First-principles data

[HSE06] SrIn2O4 [Pnma]: theoretical min. direct gap = 3.57 eV; vs observed: band gap 3.6 eV (tunnel structure)